1. Al5N3O3 (Pmm2, orthorhombic): HLE16 conduction-band effective mass 0.43 m₀
2. MnP-type NiSi (Pnma): PBEsol+DMFT largest persistent d-electron local moment in the paramagnet 0.012 μ_B, highest instantaneous on-site magnetic moment of the d electrons 0.972 μ_B, effective mass enhancement 1.105
3. Ti3RuZn2 (I4/mmm, tetragonal), I4/mmm ordered phase, 67% dissimilar pairs: r2SCAN-L calculated band-gap energy 0.00 eV
4. GaBiSe2 (C2/c): DFT-PBEsol ⟨d⟩ from the Se site to its 4 NNs 2.641 Å